DFT results

We ran ωB97M-V//r2SCAN+rVV10 on SiMe3(OEt) adsorbed on amorphous SiO2 with 4.1 F per nm² (coverage 0.69 per nm², intact) (remark: not checked against measurements; one small patch, and a learned potential made the glass; the surface is metastable, as it has a lower form) and found that its adsorption energy, defined as E(adsorbate/surface) − E(surface) − E(free adsorbate) is -0.73 eV.
We ran ωB97M-V//ωB97X-D3(BJ) on the protonolysis reaction Al(CH3)2Cl(g) + HI(g) → Al(CH3)2I(g) + HCl(g) and found that its enthalpy of reaction at 298 K is 14.6 kJ mol⁻¹, its ΔGr at 1 bar and 100 °C is 15.1 kJ mol⁻¹, its ΔGr at 1 bar and 200 °C is 15.3 kJ mol⁻¹, its ΔGr at 1 bar and 300 °C is 15.5 kJ mol⁻¹ and its ΔGr at 1 bar and 400 °C is 15.7 kJ mol⁻¹.
We ran harmonic transition-state theory on RPBE//rev-vdW-DF2 on dissociation of adsorbed cyclo[C(CHCH2)CHCHCHCH] into cyclo[C(CHCH)CHCHCHCH]* and H* on Ir(111) and found that its log₁₀ of the forward rate constant kf (s⁻¹) at 200 °C is 6.1, its log₁₀ of the forward rate constant kf (s⁻¹) at 300 °C is 7.4, its log₁₀ of the forward rate constant kf (s⁻¹) at 400 °C is 8.3 and its 300 °C reverse rate constant per site at unit coverages, log10(k/s⁻¹) is 7.1.
When the short-circuited Mo(110)/Pca2_1-Hf0.5Zr0.5O2(001)/Mo(110) heterostructure (single-domain ordered alloy film of 8 cation planes at a biaxial strain of -1%, atomically sharp contacts to bcc molybdenum strained to match it, polarization with respect to the cubic fluorite phase) is calculated with r2SCAN+rVV10 (remark: the same calculation in HSE06 missed its lab check), the Φn (P pointing away from the interface) is 1.92 eV, the electron barrier Φe at the interface with positive bound polarization charge is 1.91 eV, the hole injection barrier at the electrode from which the polarization points away is 2.71 eV and the p-type SBH (polarization into the interface) is 2.72 eV.